First-principles data

initially bare cubic TaN(100), after replacing 5.2 N per nm² by 3 Cl each, removal of one surface atom as TaCl5(g), 0.77 nm² cell / rev-vdW-DF2//r2SCAN+rVV10 (remark: not checked against measurements; a rebuilt layer, which a real surface needn't reach; an upper bound; r2SCAN+rVV10's magnetism here may be an artefact; the slab may be too thin; the starting surface has a lower form) / removal energy (at the easiest site found, with any ligands taken from the surface) 8.33 eV
4H-SiC (P63mc), Ti on Si's site next to interstitial H, on the quasi-cubic site of Si, net spin 0 μB at charge +1 and 1 μB at charge 0 / HSE06 hybrid DFT (remark: one charge is never the lowest (negative U); such energies were too low in their lab check) / vertical emission energy if radiative (electron capture at charge +1) 0.41 eV / vertical photoionization energy (electron release from charge 0) 1.71 eV / vertical emission energy if radiative (hole capture at charge 0) 1.43 eV / vertical photoionization energy (hole release from charge +1) 2.73 eV
gaseous Cu(dmae)2, name: bis(2-dimethylaminoethoxo)copper / binary-encounter-Bethe (BEB) theory on G0W0 levels//ωB97X-D3(BJ) (remark: not checked against measurements) / total electron-impact ionization cross section at 8 eV 0.0258 Å² / total electron-impact ionization cross section at 10 eV 0.655 Å² / total electron-impact ionization cross section at 12 eV 1.93 Å² / total electron-impact ionization cross section at 15 eV 4.94 Å² / total electron-impact ionization cross section at 20 eV 11.8 Å² / total electron-impact ionization cross section at 30 eV 22.5 Å²
baddeleyite (ZrO2), N–Ta complex (N(O)–Ta(Zr)), charge state -1, 4-fold coordinated O site, C1 symmetry / HSE06 at r2SCAN's lattice / bond length N-Ta (at the defect) 2.110 Å
wurtzite GaN (#186), Zn–vacancy complex (Zn(Ga)–Vac(N)), charge +1, spin 1/2, about Cs symmetry, nucleus: Ga with 4 N at 1.93 to 2.00 Å, 5.28 Å from the atom with the most spin, mean of 2 alike / PBEsol on HSE06 geometries (remark: this charge is never the stable one) / quadrupole coupling eQVzz/h of ⁶⁹Ga 15.4 MHz / net spin on the atom (in its Voronoi cell) 0.004 electrons
Zn_2 cluster supported on bare rutile TiO2(110), lowest-energy isomer identified, without surface reaction / rev-vdW-DF2 (remark: the same calculation in r2SCAN+rVV10 missed its lab check; depends on the slab's thickness) / binding energy per atom against isolated adatoms (positive if bound) 0.19 eV / energy to detach one atom as an isolated adatom 0.37 eV / energy per atom relative to the bulk metal 0.63 eV / binding energy per atom against free atoms (positive if bound) 0.48 eV
scandium ad-atom on a single freestanding sheet of 2H-phase MoSe2 / r2SCAN+rVV10 (remark: the same atoms are lower as another defect; such values missed their lab check) / transition level above valence band (+1/0) 1.04 eV / transition level below conduction band (+1/0) 0.53 eV / transition level relative to the vacuum level (+1/0) -4.54 eV / transition level above valence band (0/-1) 1.74 eV / transition level below conduction band (0/-1) -0.17 eV / transition level relative to the vacuum level (0/-1) -3.84 eV
substitutional Sb on the Pd site in amorphous Pd80Si20, mean of the per-site values / PBEsol on r2SCAN geometries (remark: not checked against measurements; a learned potential made the glass; sites were chosen for an easy hop of the host's atom) / barrier to hop into a neighbouring Pd vacancy 0.25 eV
cubic Ge (#227), Pd on Ge's site at the 30° Shockley partial, Burgers vector 1/6⟨112⟩, line along ⟨110⟩, glide plane (111), core structure: glide set, with its core atoms paired along the line, one defect per 16.1 Å of line / r2SCAN meta-GGA / distance from Pd to its nearest atom (in the bulk, charge 0) 2.40 Å / Löwdin charge of Pd (in the bulk, charge 0) 0.40 e / relaxation volume (in the bulk, charge 0) -1.5 Å³
β-Si3N4(0001) (NH2: 6.0 nm⁻², NH: 6.0 nm⁻²), band of the C-C stretch of CH3 bonded to C (mixed with the N-C stretch of CH2 bonded to C and N; Si-N stretch of NH bonded to Hf and Si; the lower in wavenumber of 2 such; 2 modes per cell) at the reacting site after the step N-H* + Hf(NEtMe)4 → N-Hf(NEtMe)3* + HNEtMe, 1.5 nm² surface cell / GGA-PBEsol (remark: not checked against measurements; the product may have lower forms) / infrared intensity (per cell, field normal to the surface) 17 km/mol
N2H4/α-cristobalite SiO2(101) with 4.9 F nm⁻², molecular adsorbate, areal density 0.61 nm⁻² / r2SCAN+rVV10 (remark: not checked against measurements) / adsorption energy (negative if bound) -0.58 eV
substitutional K on the Ti site in amorphous TiB2, mean of the per-site values / r2SCAN meta-GGA (remark: not checked against measurements; a learned potential made the glass) / substitution energy (against bulk K and bulk Ti) 6.33 eV